Simulation summary

At the DD-RSH-CAM with spin-orbit coupling level, ThGe4S6 in P-1, triclinic shows a calculated difference between the lowest direct and fundamental band gaps (E_dir − E_g) in DD-RSH-CAM of 0.08 eV.
According to r²SCAN, andalusite (Al2SiO5) has a magnetization M of 0.00 μB per atom.